1. GaN, N$_{i}$-H$_{i}$ associate, net spin moment: 0 μB for charge +2, 1 μB for charge +1: HISS (remark: the pair isn't bound at some charges; such values missed their lab check) Franck–Condon energy E$_{FC}$ in final charge state +2, from the ground-state geometry of initial charge state +1 0.98 eV, S (q = +2, from the q = +1 geometry) 30, effective phonon energy ħΩ in charge state +2, along the +2/+1 configuration coordinate 30 meV, Franck–Condon energy E$_{FC}$ in final charge state +1, from the ground-state geometry of initial charge state +2 1.31 eV, S (q = +1, from the q = +2 geometry) 30, effective phonon energy ħΩ in charge state +1, along the +2/+1 configuration coordinate 41 meV
2. zircon (ZrSiO$_{4}$), N$_{O}$, μ$_{tot}$(q = +5) = 0 μB, μ$_{tot}$(q = +4) = 1 μB, q = +4 in a metastable atomic configuration: DD-r²SCAN (remark: it has rearranged away from the named sites; the same atoms are lower as another defect; a lower electronic state was found; an unsure charge correction; such values missed their lab check) vertical transition energy for radiative electron capture, initial charge state +5 4.50 eV, vertical photoionization energy for hole emission from charge state +5 3.18 eV
3. Al substituting for Hf at the (100) twin boundary in monoclinic HfO2, charge -1, one solute atom per 1.10 nm²: r2SCAN (remark: not checked against measurements; no finite-size charge correction) E$_{seg}$ at the most stable segregation site, relative to a substitutional site in bulk HfO$_{2}$ (negative if bound) -0.06 eV
4. In-Ga-Zn oxide (amorphous, 1:3:6 metal atomic ratio), 11 O atoms (those within 4 Å of the defect) at an O vacancy holding one H (charge -1; as H on metal; the missing O was bonded to 2 Ga and 1 Zn; nearest metals Ga at 1.7 Å, Zn at 1.9 Å, Ga at 2.5 Å, Zn at 3.2 Å and Ga at 3.3 Å): r2SCAN (remark: not checked against measurements; a learned potential made the glass; it may ionize in a larger cell; metals trap two of the electrons, and in HSE06 such forms are almost never as stable as charge +1; without the cell's charged background, about 0.2 eV higher per unit of positive charge) initial-state ⟨E$_{B}$(defect) − E$_{B}$(no defect)⟩ for the O 1s level of the same atoms -0.17 eV
5. 4H-SiC (P63mc) with a substitutional O concentration of 1.3×10²¹/cm³ (2.78% of C lattice sites), ordered neutral k-site dopants, 4 Si neighbors, undoped-host lattice (r2SCAN), site sym. m, w/o SOC: r2SCAN (remark: not checked against measurements; another form is close in energy, and other methods may prefer it) calculated in-gap impurity band centroid above the valence band edge 1.19 eV, calculated in-gap impurity band minimum (energy above the VBM) 0.96 eV, calculated upper edge of the dopant-induced band in the gap with respect to the valence-band maximum 1.35 eV, degree of filling of the impurity band in the forbidden gap 100 %, O contribution to the impurity band in the band gap 19 %, weight of the in-gap impurity band on the neighbors of O 38 %
6. NiSi(010) (clean surface, Pnma indexing, b = shortest axis), C atom (in C2H6Pt; bonded to 3 H and Pt, and to Ni of the surface) of reacted Pt(MeCp)Me3 (split into C2H6Pt (on Ni and Si), C6H7 (on Ni and Si) and CH3 (on Si)), θ = 0.89 nm⁻²: r²SCAN on r²SCAN+rVV10 geometries (remark: the thin slab distorts; the surface is metastable, as it has a lower form; other products may be lower) Q$_{Bader}$ of C (ground state) -0.25 e, Bader charge on C in the core-hole state, including the charge of the hole -1.12 e, Bader electrons gained by the adsorbate upon core-hole creation (overestimates the charge transfer) 0.81
7. the aqueous cleavage of the In-O bond of In(OH)2(H2O)-OSn(OH)3 (a cluster model of an oxide of In, Ga, Zn or Sn, such as IGZO or ITO) by oxalic acid, 3 further explicit waters, etchant at 1 mol/L, a path on which the metal first binds the new group: ωB97M-V/SMD//B3LYP-D4 (remark: this method missed its lab check; includes the metal's uptake of water; the metal may hold too few waters; forms with a further bridge, which can be much lower, were left out) electronic energy ΔE of the prereaction complex referenced to the free reactants -152.0 kJ/mol, ΔE$_{elec}$ of TS1 (In-O formation) vs. separated reactants -117.4 kJ/mol, electronic energy of the first intermediate (bond intact, new non-water ligand on the metal) relative to the separated reactants -215.7 kJ/mol, IM2 electronic energy vs. isolated reactants (non-water ligand added to metal, target bond unbroken) -231.9 kJ/mol, product complex (PC) electronic energy relative to infinitely separated reactants -132.8 kJ/mol
8. amorphous In-Zn oxide (In:Zn = 1:1), O atom (bonded to 4 In; 2.47 Å from the defect) at interstitial H (charge +1; as a hydroxyl; nearest metals Zn at 2.2 Å, In at 2.6 Å, In at 2.7 Å, In at 2.7 Å and In at 2.9 Å): r2SCAN (remark: such values missed their lab check; a learned potential made the glass) ¹⁷O QCC (C_Q) -1.39 MHz, electric field gradient asymmetry parameter 0.74
9. surface reaction CHCHCCH_ads → C$_{2}$H$_{2}$_ads + CHC_ads over Ir(100): rev-vdW-DF2 (remark: not checked against measurements) energy change of the surface reaction, each species adsorbed on its own -0.27 eV
10. cubic In$_{2}$O$_{3}$, Sn$_{In}$-N$_{O}$ associate, charge state 0, C1 symmetry: RPBE at r²SCAN's lattice N–Sn bond length at the defect 2.071 Å
11. YAG (Y3Al5O12) (space group Ia-3d), interstitial Ar: r2SCAN (remark: the guest may have taken a host atom's site) nearest-neighbor Ar-Al distance (charge state +2) 2.50 Å
12. cluster of 4 Bi atoms on the bare ZrN(100) surface, most favorable adsorption geometry found, cluster unreacted with the surface: RPBE (remark: the same calculation in r2SCAN+rVV10 missed its lab check) energy gain per atom on clustering of isolated adatoms (positive if clustering is favourable) 0.22 eV, cluster binding energy per atom with respect to atoms in vacuum (> 0 if bound) 2.41 eV, dissociation energy into adsorbed 2-atom and 2-atom clusters 0.94 eV
13. (101) surface of α-cristobalite SiO$_{2}$ with 4.9 Q³ silanols/nm², band of the rock of CH3 bonded to C (the highest in wavenumber of 3 such; 4 modes per cell) at the reacting site after the step O-H* + Mo(NtBu)2(NMe2)2 → O-Mo(NtBu)2(NMe2)* + HNMe2, cell covering 1.6 square nanometres: PBEsol (remark: not checked against measurements; the product may have lower forms; rough, from few k-points) in-plane infrared intensity I$_{x}$ + I$_{y}$ per cell 5.6 km/mol
14. SiO$_{2}$ on 4H-SiC(0001) and (000-1) (model 4), C atom (bonded to 1 N at 1.43 Å and 3 C at 1.64 to 1.69 Å; bonded to the added N; 0.9 Å into the 4H-SiC from the interface at the Si face (0001) of 4H-SiC) at a regular C-C bond with added NH (charge 0; 0.1 Å into the 4H-SiC from the interface at the Si face (0001) of 4H-SiC) in a stack: HSE06 ΔSCF (remark: atoms' shifts narrowly missed their lab check; one small model of the interface; a bond of the stack has broken; the named bond stays whole, and another breaks) C 1s CLS vs. the mean BE inside defect-free 4H-SiC 3.65 eV
15. gaseous PH(NEt2)2, name: bis(diethylamino)phosphine: G0W0@ωB97X-D3(BJ)//ωB97X-D3(BJ) binding energy of occupied level 7 counted down from the HOMO, degenerate levels counted once 12.8 eV, binding energy of occupied level 8 counted down from the HOMO, degenerate levels counted once 13.1 eV, binding energy of occupied level 9 counted down from the HOMO, degenerate levels counted once 13.4 eV, binding energy of occupied level 10 counted down from the HOMO, degenerate levels counted once 14.1 eV, binding energy of occupied level 11 counted down from the HOMO, degenerate levels counted once 14.1 eV, binding energy of occupied level 12 counted down from the HOMO, degenerate levels counted once 14.5 eV
16. amorphous In-Ga mixed oxide with a molar In-to-Ga ratio of 2:1, O atom (neighbours Ga at 1.83 Å (which has 4 O), Ga at 1.96 Å (6 O), In at 2.16 Å (6 O)), undefected host, quenched structure no. 2, broadening width 1 eV, energies corrected to reproduce the experimental peak in ZnO: LAK with a full core hole on r²SCAN geometries (remark: not checked against measurements; a learned potential made the glass) σ$_{peak}$ (O K-edge absorption, 1st of 3 peaks) 1.24 Mb, cross section at the 2nd of 3 maxima in the O K-edge NEXAFS 0.76 Mb, O K-edge XAS peak height (absolute cross section, 3rd of 3 peaks) 0.70 Mb
17. one adsorbed Hf atom on an Re(0001) substrate: transition-state theory on PBEsol with r²SCAN+rVV10's prefactor (remark: the same calculation in r2SCAN+rVV10 missed its lab check on barriers) hopping rate per path in the easiest direction at 25 °C 5.7e+07 s⁻¹, hopping rate per path in the easiest direction at 100 °C 4.5e+08 s⁻¹, hopping rate per path in the easiest direction at 250 °C 4.6e+09 s⁻¹, hopping rate per path in the easiest direction at 400 °C 1.7e+10 s⁻¹
18. one adsorbed Pb atom on an Cu(111) substrate: r²SCAN+rVV10 minimum adatom–Cu distance at the TS of the lowest-barrier hop 2.61 Å, h$_{TS}$ of the easiest hop (zero at the clean surface's outermost atom) 2.19 Å, Bader charge at the saddle point of the lowest-barrier hop 0.40 e, absolute Hirshfeld spin moment of the adatom at the saddle point of the easiest hop 0.00 Bohr magnetons
19. Ta$_{4}$N$_{5}$ (space group I4/m), Sn$_{N}$, lowest-energy inequivalent site: optB86b-vdW on r²SCAN geometries (remark: not checked against measurements) defect formation energy of dissolved Sn, chemical potentials set by bulk Sn and N$_{2}$ 7.01 eV
20. the reaction AlH(CH3)2* → AlH(CH3)* + CH3* on Al/Ni-terminated NiAl(110) precovered with 2.4 acac per nm², 1.64 nm² cell, acac: acetylacetonate: r²SCAN+rVV10//rev-vdW-DF2 (remark: the same calculation in rev-vdW-DF2 missed its lab check on clean surfaces' barriers) reverse barrier height, E$_{b}$,rev, from products at infinite separation on the surface 0.75 eV, transition-state energy relative to the gas-phase reactant -1.57 eV
21. Si$_{3}$H$_{8}$* → SiH$_{3}$SiH$_{2}$SiH$_{2}$* + H* on CsCl-type RuSi(110), Ru/Si termination, 3.1 PF$_{3}$ per nm² precoverage, 0.97 nm² of surface per periodic cell: r²SCAN+rVV10//rev-vdW-DF2 (remark: the same calculation in rev-vdW-DF2 missed its lab check on clean surfaces' barriers; an adsorbate has partly split; it may split as it lands; the top lies below the separated reactants or products) forward activation barrier from the adsorbed reactant -0.06 eV
22. rhombohedral LaAlO$_{3}$ (space group R-3c), Ru$_{La}$, dopant-favourable growth limit, (Δμ_Ru, Δμ_La) = (0, -7.09) eV with respect to the elements: r²SCAN with HSE06 band edges (remark: not checked against measurements) defect formation energy ΔH$_{D}$,q (q = -3, E$_{F}$ = E$_{V}$) 14.66 eV, formation energy (E$_{F}$ = E$_{g}$/2) 3.03 eV
23. In-Ga-Zn oxide (amorphous, 4:1:1 metal atomic ratio), Ga atom (with a share of the trapped electrons; neighbours O at 1.88, 1.89 and 1.90 Å; nearest metal In at 2.73 Å; 1.61 Å from the defect) at an O vacancy (charge 0; the missing O was bonded to 2 In and 1 Ga; nearest metals Ga at 1.6 Å, In at 1.8 Å, In at 2.5 Å, In at 3.3 Å and In at 3.5 Å): LAK ΔSCF on r²SCAN geometries (remark: not checked against measurements; a learned potential made the glass) E$_{B}$(Ga 2p) − ⟨E$_{B}$(Ga 2p, defect-free film)⟩ -0.52 eV
24. Si(100)-(2×1):H,OH with one of each on every dimer and all OH along the same edge of the row, C atom (in C4H12O4Ti; bonded to 3 H and O; C-O 1.42 Å) of reacted Ti(OMe)4 (turned into C4H13O5Ti (with OH from the slab, on Si)), θ = 0.85 nm⁻²: HSE06 ΔSCF on r²SCAN+rVV10 geometries (remark: its lab check passed, but had no case like this; the surface is metastable, as it has a lower form; other products may be lower) C 1s core ionization energy (relative to the vacuum level of the surface with no adsorbate, calibrated using one experimental peak) 290.67 eV
25. bare (10-10) surface of AlN, etch step *AlCl + HCl(g) → *AlCl-Cl + H (on 1 N), where Cl is shared with Al (HCl splitting its H-Cl bond; once the site has reacted with 1 HCl), computational cell spanning 0.93 nm² in the surface plane: r²SCAN+rVV10 (remark: not checked against measurements; a barrierless path may exist; a higher saddle may lie on the way; other bonds change too; the molecule first splits at other atoms; the product isn't quite the equation's; the saddle covers only a later part of the step; the saddle covers only part of the step) backward barrier 0.05 eV
26. gas-phase dissociative ionization of SbCl$_{3}$(py) forming atomic Cl⁺ and the neutral pyridine adduct SbCl$_{2}$(py) plus 2 e⁻, py: pyridine: CCSD(T)//ωB97X-D3(BJ) (remark: not checked against measurements) thermochemical threshold at 0 K 16.36 eV
27. bare zinc-blende ZnS(110), etch step *SH + *SH → *S + H2S(g) (H2S forming from SH and a neighbouring SH; once the site has reacted with 2 HF), simulation cell with a 1.22 nm² cross-section parallel to the surface: rev-vdW-DF2//r²SCAN+rVV10 (remark: not checked against measurements; a higher saddle may lie on the way; a lower path may exist; the initial surface may have a lower form; the saddle covers only a later part of the step; the saddle may be that of another motion) activation energy from the initial state 1.38 eV
28. interstitial H near the interface of Hf0.5Zr0.5O2/SiO2 on Si(001), 0.7 Å into the amorphous SiO2 from interface 2, the first interface of SiO2 with Hf0.5Zr0.5O2, bonded to 1 O at charge +1, bonded to 1 Si at charge -1, Fermi level at the VBM of Si, against H2 molecules: HISS (remark: one site in one model; includes a wider rearrangement of the stack; its depth differs with its charge; not checked against measurements) E$_{f}$ (q = -1) 0.52 eV
29. short-circuited capacitor of tetragonal P4mm KNbO$_{3}$(001) with TiN(001) electrodes, 16 cation planes thick, ending in NbO2 below and KO above, rock-salt TiN strained to fit the film, started as one domain, polarized toward the top interface, polarity named as it started, at the interface that the polarization points away from: r²SCAN+rVV10 (remark: not checked against measurements; the electrode is strained by up to 6.0%; the film split into two opposed domains, so its polarization and field are only means) O(film)–Ti(electrode) contacts per unit interface area 12.7 per nm², minimum O(film)–Ti(electrode) interatomic distance d$_{min}$ 2.10 Å, mean interfacial bond length between film O and electrode Ti 2.12 Å, Nb(film)–N(electrode) contacts per unit interface area 6.3 per nm², minimum Nb(film)–N(electrode) interatomic distance d$_{min}$ 2.25 Å, mean interfacial bond length between film Nb and electrode N 2.25 Å
30. CH3 adsorbed on Al-terminated θ-CuAl2(001) precovered with 2.2 Me-amd per nm², 1.83 nm² cell, Me-amd: N,N'-dimethylacetamidinate: rev-vdW-DF2 (remark: this method missed its lab check on clean surfaces; the layer has a lower arrangement that the search missed; the clean surface's cell may differ in width) change in adsorption energy relative to the clean surface (positive = weaker binding) -0.08 eV
31. hexagonal La$_{2}$O$_{3}$ (space group P-3m1), Si$_{La}$, net spin moment: 0 μB for charge +1, 1 μB for charge 0: r2SCAN (remark: one charge is never the lowest (negative U); depends on the cell's size; from an extrapolated curve; such values missed their lab check) Franck–Condon energy E$_{FC}$ in final charge state 0, from the ground-state geometry of initial charge state +1 0.81 eV, S (q = 0, from the q = +1 geometry) 26
32. a shorted capacitor of polar (Pca21) ZrO2 (001) between Ti-ended TiN(111) electrodes, 8 cation planes thick, rock-salt TiN strained to fit the film, abrupt single-domain model, polarization counted from cubic fluorite, with 1/2 O removed for each outermost cation at its top interface, polarized away from the top interface: PBEsol on r²SCAN+rVV10 geometries (remark: not checked against measurements; a band edge is near the Fermi level in r2SCAN+rVV10, so carriers may spill into the film in the reference capacitor; electrons in the film probably pin an interface's barrier in the reference capacitor) ΔΦ$_{Bn}$ (top interface, vs. stoichiometric interface) -0.01 eV